Simulation summary

monoclinic HfO2, N_O–Ta_Hf, charge +1, spin 1/2, on the O site with 3 Hf at a mean 2.08 Å, about C1 symmetry, nucleus: O with 1 Ta at 2.17 Å and 3 Hf at 2.18 to 2.29 Å, 2.85 Å from the atom with the most spin by HSE06 (remark: this charge is never the stable one) -> isotropic part of the ¹⁷O hyperfine tensor -7.78 MHz, electron–nuclear dipolar coupling constant T for ¹⁷O (A∥ = A_iso + 2T) -3.71 MHz, ¹⁷O quadrupole coupling constant -1.70 MHz, quadrupole asymmetry parameter 0.58, local spin population from Voronoi analysis 0.021 electrons, s-orbital spin population in the atom's PAW sphere 0.001 electrons